Simulation summary

interstitial O near the interface of Al2O3 on GaN(0001), 5.9 Å into the GaN from interface 1, the Ga face, (0001), of GaN against Al2O3, bonded to 4 Ga at charge +2, bonded to 3 Ga + 1 N at charge 0 by HSE06 (remark: one site in one model; includes a wider rearrangement of the stack; the defect moves or rebonds away from this site; this method missed its lab check; includes rebonding) => vertical trap level above E_V of GaN, charge state +1 → 0 2.98 eV, reorganization energy in the final charge state, q = +1 → 0 1.41 eV, vertical trap level above E_V of GaN, charge state 0 → +1 -0.29 eV, reorganization energy in the final charge state, q = 0 → +1 1.86 eV, configuration coordinate displacement ΔQ for the +1/0 transition 13.0 amu^½ Å
an Al vacancy near the interface of pseudomorphic Al0.25Ga0.75N on GaN(0001), 6.1 Å into the Al0.25Ga0.75N from interface 2, the N face, (000-1), of GaN against Al0.25Ga0.75N, at a site bonded to 4 N by HSE06 (remark: one site in one model; a metastable level; the defect moves or rebonds away from this site; a broken-symmetry spin state; this method missed its lab check; includes rebonding) => vertical trap level above E_V of GaN, charge state +2 → +1 1.96 eV, reorganization energy in the final charge state, q = +2 → +1 1.02 eV, configuration coordinate displacement ΔQ for the +2/+1 transition 11.8 amu^½ Å
a Ga vacancy near the interface of Al2SiO5 on GaN(0001), 3.5 Å into the GaN from interface 1, the Ga face, (0001), of GaN against Al2SiO5, at a site bonded to 4 N by HSE06 (remark: one site in one model; a metastable level; the defect moves or rebonds away from this site; includes a wider rearrangement of the stack; not converged with the cell's size; this method missed its lab check; includes rebonding) => vertical trap level above E_V of GaN, charge state +2 → +1 3.76 eV, reorganization energy in the final charge state, q = +2 → +1 1.46 eV, vertical trap level above E_V of GaN, charge state +1 → +2 0.46 eV, reorganization energy in the final charge state, q = +1 → +2 1.84 eV, configuration coordinate displacement ΔQ for the +2/+1 transition 12.6 amu^½ Å
N dangling bond with three Ga back bonds close to the interface of Si3N4 on (1-100) GaN, 0.8 Å into the GaN from interface 1 by HSE06 (remark: one site in one model; the carrier is trapped on other atoms nearby; this method failed its lab check on Si and SiC) => vertical trap level above E_V of GaN, charge state +1 → 0 1.73 eV, reorganization energy in the final charge state, q = +1 → 0 0.76 eV, configuration coordinate displacement ΔQ for the +1/0 transition 2.1 amu^½ Å
oxygen vacancy (V_O) in the vicinity of the HfO2/GaN(0001) interface, 4.7 Å into the amorphous HfO2 from interface 2, the N face, (000-1), of GaN against HfO2, at a site bonded to 3 Hf by HSE06 (remark: one site in one model; one charge is only metastable; the glass itself may hold the carrier; not converged with the cell's size; a lower structure may be missing; this method missed its lab check; includes rebonding) => vertical trap level above E_V of GaN, charge state +1 → +2 2.07 eV, reorganization energy in the final charge state, q = +1 → +2 1.71 eV, configuration coordinate displacement ΔQ for the +2/+1 transition 11.0 amu^½ Å